DFT results

CoPt2Cu (R3m), (11-20) surface, 5.3 Å film by DFT-HSE06 => near-Fermi-level density of states (DOS, window half-width ≈ 0.2 eV) 0.294 states/eV per atom, DOS spin polarization near E_F -11.07 %, maximum local spin moment 2.384 Bohr magnetons
(100) CaAuBi₂ surface (No. 129), 11.7 Å film by DFT (LDA) (remark: doubtful: it includes the strain energy of another functional's geometry) => specific surface energy 0.68 J m-2
(112̄0) NaScS₂ surface (No. 166), 7.4 Å film by HISS => calculated smallest valence-to-conduction band gap at the same k-point 3.656 eV
(112̄0) NiCuAl₂ surface (No. 160), 5.5 Å film by SOGGA (remark: doubtful) => near-Fermi-level density of states (DOS, window half-width ≈ 0.2 eV) 0.691 states/eV per atom